Calculated properties

Compound, System, Method, Transition-state cell volume normalised by the number of cation sites [Å3], Calculated bandgap energy (at the transition state) [eV]
polar orthorhombic (Pca21) HfO2 with La on 6.25% of the cation sites and compensating vacancies on 1.56% of the O sites, "(111) film at +1% biaxial strain, one quasi-random Hf30La2O63 cell, lowest unconstrained path found for polarization reversal in 32 formula units", r2SCAN+rVV10, 33.98, 4.2